DFT-PBEsol run on Hf15Ge16 [Cm] finished: total magnetic moment per atom = 0.00 μB/atom
r²SCAN+rVV10 run on Y2Te3 [C2/m] finished: total magnetic moment per atom = 0.00 μB/atom
DFT-r2SCAN run on HfSiS4 [C2/m] finished: total magnetic moment per atom = 0.00 μB/atom
revTPSS run on α-WB [I41/amd] finished: total magnetic moment per atom = 0.00 μB/atom
HSEsol run on Pb12Ti11TcO35F [Fmm2] (remark: the magnetic order is undecided) finished: total magnetic moment per atom = 0.07 μB/atom
DFT-r2SCAN run on NiVO3 [Cmcm] finished: total magnetic moment per atom = 0.00 μB/atom
DFT-r2SCAN run on CaIrGe [P4/nmm] finished: total magnetic moment per atom = 0.00 μB/atom
DFT-r2SCAN run on PdHg3 [Cmcm] finished: total magnetic moment per atom = 0.00 μB/atom